Simulation summary

At the HSE06 level, an Al dopant on a Hf site neighboring a Ti dopant on a Hf site in HfO₂ (Pca2₁) (ground-state structure at each charge state q) (remark: the pair may not be bound; the supercell may bias an open shell's anisotropy; not checked against measurements) shows a strain derivative of the defect formation energy, dE_f/dε, for biaxial tension in the (001) plane, q = -3, EF at the VBM of -70 meV/% and a formation energy strain slope, uniaxial tension ∥ [100], q = -3, EF − E_VBM = 0 of -3 meV/%.
According to DD-r²SCAN, a B dopant on a Si site neighboring Si on the Hf site in HfO₄Si (I4₁/amd) (ground-state structure at each charge state q) (remark: the supercell may bias an open shell's anisotropy; not checked against measurements) has a strain derivative of the defect formation energy, dE_f/dε, for biaxial tension in the (001) plane, q = -2, EF at the VBM of 66 meV/%, a rate of change of the formation energy with uniaxial-stress tensile strain along [100], q = -2, Fermi energy at the valence band edge, lowest value over orientations of -15 meV/% and a max ∂E_form/∂ε for [100] uniaxial stress, tension positive, maximum taken over orientations, charge state q = -2, εF = VBM of 78 meV/%.
According to DD-r²SCAN, a Ti dopant on a Ga site neighboring a Zn dopant on a Ga site in beta-Ga₂O₃ (ground-state structure at each charge state q) (remark: the supercell may bias an open shell's anisotropy; not checked against measurements) has a strain derivative of the defect formation energy, dE_f/dε, for biaxial tension in the (001) plane, q = -1, EF at the VBM of -122 meV/% and a formation energy strain slope, uniaxial tension ∥ [100], q = -1, EF − E_VBM = 0 of -21 meV/%.
At the DD-r²SCAN level, a Tc dopant on an Al site in sapphire (Al₂O₃) (ground-state structure at each charge state q) (remark: the supercell may bias an open shell's anisotropy; not checked against measurements) shows a strain derivative of the defect formation energy, dE_f/dε, for biaxial tension in the (001) plane, q = -1, EF at the VBM of -343 meV/% and a formation energy strain slope, uniaxial tension ∥ [100], q = -1, EF − E_VBM = 0 of -121 meV/%.